Simulation summary

r²SCAN+rVV10 run on a free-standing (100) film of 8 cation layers cut from tetragonal (P42/nmc) Hf0.5Zr0.5O2, indexed on a 3.6 × 3.6 × 5.2 Å cell, Hf and Zr in alternate planes, with 3 × (O added as a peroxide) on each face per 37 Å² cell (remark: not checked against measurements; it may have no barrier to the lower form; only metastable) finished: mean cation q_Bader (cation layer 1 from the higher-E_vac face) = 2.62 e, mean cation q_Bader (cation layer 2 from the higher-E_vac face) = 2.68 e, mean cation q_Bader (cation layer 3 from the higher-E_vac face) = 2.68 e, mean cation q_Bader (cation layer 4 from the higher-E_vac face) = 2.68 e, mean cation q_Bader (cation layer 5 from the higher-E_vac face) = 2.69 e, mean cation q_Bader (cation layer 6 from the higher-E_vac face) = 2.69 e
r²SCAN+rVV10 run on a free-standing (100) film of 6 cation layers cut from antipolar orthorhombic (Pbca) ZrO2, indexed on a 10.1 × 5.3 × 5.1 Å cell, at -3% biaxial strain, bare (remark: not checked against measurements; it may have no barrier to the lower form; only metastable) finished: mean cation q_Bader (cation layer 1 from the higher-E_vac face) = 2.60 e, mean cation q_Bader (cation layer 2 from the higher-E_vac face) = 2.66 e, mean cation q_Bader (cation layer 3 from the higher-E_vac face) = 2.66 e, mean cation q_Bader (cation layer 4 from the higher-E_vac face) = 2.67 e, mean cation q_Bader (cation layer 5 from the higher-E_vac face) = 2.66 e, mean cation q_Bader (cation layer 6 from the higher-E_vac face) = 2.60 e
r²SCAN+rVV10 run on a free-standing (112) film of 8 cation layers cut from tetragonal (P42/nmc) HfO2, indexed on a 3.6 × 3.6 × 5.2 Å cell, with 3 × (O replaced by 2 F) on each face per 36 Å² cell (remark: not checked against measurements; it may have no barrier to the lower form; only metastable) finished: mean cation q_Bader (cation layer 1 from the higher-E_vac face) = 2.72 e, mean cation q_Bader (cation layer 2 from the higher-E_vac face) = 2.69 e, mean cation q_Bader (cation layer 3 from the higher-E_vac face) = 2.69 e, mean cation q_Bader (cation layer 4 from the higher-E_vac face) = 2.67 e, mean cation q_Bader (cation layer 5 from the higher-E_vac face) = 2.68 e, mean cation q_Bader (cation layer 6 from the higher-E_vac face) = 2.68 e
r²SCAN+rVV10 run on unsupported orthorhombic SnO₂(001) film (α-PbO₂ type, Pbcn, 2 cation layers), Miller indices referred to a 4.7 × 5.7 × 5.2 Å cell, clean surface (remark: not checked against measurements; the film left that phase as it relaxed, and what it became depends on the search) finished: cation Bader charge averaged over cation layer 1 on both sides (layer 1 = outermost) = 2.47 e